We ran GGA-PBE on hexagonal Mg₂LaTe₃F in P6̄m2 (biaxial ε_∥ = +2.4%, (0001) plane) and found that its atomic volume is 27.3 Å³ per atom.